Computed values

With r²SCAN, of the electrons alone, at long wavelengths, we obtain for La2MgO4 in I4/mmm, no. 139 a refraction index of 2.125 and a birefringence of 0.114.
With PBEsol, of the electrons alone, at long wavelengths, we obtain for NaTi2N3 in P-3m1 a refraction index of 3.344 and a birefringence of 1.434.
With r²SCAN, of the electrons alone, we obtain for AuNaTe in Pmma, no. 51 a refraction index of 2.583.
Calculations on FO6P2Sc in I-42d, no. 122 with PBEsol, of the electrons alone, at long wavelengths yield a refraction index of 1.651 and a birefringence of 0.047.
Calculations on Bi2HgSe2Cl4 in P21/c with r²SCAN, of the electrons alone, at long wavelengths yield a refraction index of 2.506 and a birefringence of 0.304.
With r²SCAN, of the electrons alone, at long wavelengths, we obtain for Ca2Nb2O7 in Cc, no. 9 a refraction index of 2.214 and a birefringence of 0.015. In experiments on Ca2Nb2O7 (P21), the refractive index is 2.16 (single crystal, middle principal value).
Calculations on IKO3 in P1, no. 1 with r²SCAN, of the electrons alone, at long wavelengths yield a refraction index of 1.787 and a birefringence of 0.047. Experiment gives IKO3 (triclinic, P1) a refractive index of 1.832 (single crystal, at 500 nm, greatest principal value).
Calculations on La2(CN2)3 in R-3c with r²SCAN, of the electrons alone, at long wavelengths yield a refraction index of 1.859 and a birefringence of 0.491.
With r²SCAN, of the electrons alone, at long wavelengths, we obtain for Ge3Os2 in Pbcn, no. 60 a refraction index of 4.561 and a birefringence of 0.166.
Calculations on NaTcO4 in I-42m with r²SCAN, of the electrons alone, at long wavelengths yield a refraction index of 1.709 and a birefringence of 0.052.
With r²SCAN, of the electrons alone, at long wavelengths, we obtain for AgBiI4O12 in Cc, no. 9 a refraction index of 2.136 and a birefringence of 0.079.
Calculations on Li2TiSiO5 in P4/nmm with r²SCAN, of the electrons alone, at long wavelengths yield a refraction index of 1.827 and a birefringence of 0.055.
With r²SCAN, of the electrons alone, at long wavelengths, we obtain for O5V2 in Pna2_1, no. 33 a refraction index of 2.303 and a birefringence of 0.293. Measurements on O5V2 (Pmmn) find a refractive index of 2.42.
Calculations on In2O5Ti in Pnma, no. 62 with r²SCAN, of the electrons alone, at long wavelengths yield a refraction index of 2.231 and a birefringence of 0.127.
Calculations on B2MgS4 in I-4, no. 82 with r²SCAN, of the electrons alone yield a refraction index of 2.319 and a birefringence of 0.016.
With r²SCAN, of the electrons alone, at long wavelengths, we obtain for cubic AlF6K2Li a refraction index of 1.424 and a birefringence of 0.000. Experimentally, AlF6K2Li (phase not stated) has a refractive index of 1.39 (single crystal, at 589 nm, along c).